Computed values

We ran r2SCAN+D3(BJ) on HfVS2Se2 (Cm) and found that its enthalpy of formation is -1.29 eV per atom.

We ran DFT-r2SCAN on a neutral missing Mo atom (v$_{Mo}$) in Mo$_{2}$Zn$_{9}$Al$_{3}$ (P$\bar{3}$m1) (calculated in a cell of 42 atoms) and found that its D(E) averaged from about 0.4 eV below to about 0.4 eV above E$_{F}$ is 0.273 states/eV per atom.

We ran DFT (LDA) on a neutral missing Ga atom (v$_{Ga}$) in Sc$_{3}$GaO$_{6}$ (Cmc2$_{1}$) (vs. pure elements, 40 atoms/cell) (remark: doubtful: it includes the strain energy of another functional's geometry) and found that its E$_{f}$ is 8.90 eV.

When LiAgAl2Se4 (I-4) is calculated with BEEF-vdW, the enthalpy of formation is -0.87 eV per atom.

When CdBiAsO$_{5}$ (P$\bar{1}$) is calculated with DFT-PBEsol, the median of the energy distribution of optical transitions is 6.780 eV.

When the (110) surface of Ti3Fe2Pd (P4/mmm) (4.1 Å film) is calculated with DFT-HSE06 (remark: doubtful: it includes the strain energy of another functional's geometry), the specific surface energy is 2.42 J/m2.

When Pd$_{8}$Au$_{3}$(0 0 1) surface (C2/m) (t$_{film}$ = 9.7 Å) is calculated with DFT-HSE06, the D(E) averaged from about 0.2 eV below to about 0.2 eV above E$_{F}$ is 0.935 states/eV per atom.

We ran GLLB-SC on Sn$_{2}$F$_{3}$Cl (P2$_{1}$3) and found that its calculated width of the largest electronic gap close to E$_{F}$ is 5.636 eV and its calculated energy separation between the highest filled and lowest empty states is 5.636 eV.

We ran BEEF-vdW on Sb2Si2O7 (C2/m) and found that its effective mass of electrons is 0.84 m_e.

When CaAu$_{5}$Al (I$\bar{4}$m2) is calculated with DFT (LDA), the D(E) averaged from about 0.4 eV below to about 0.4 eV above E$_{F}$ is 0.339 states/eV per atom.

When the (010) surface of CuCd2InSe4 (Cm) (8.4 Å film) is calculated with PET-OMAD-S (machine-learned potential), the specific surface energy is 0.31 J/m2.

We ran DFT-PBEsol on Ca$_{3}$Au$_{4}$Zn$_{2}$In$_{2}$ (P$\bar{3}$m1) and found that its D(E) averaged from about 0.4 eV below to about 0.4 eV above E$_{F}$ is 0.471 states/eV per atom.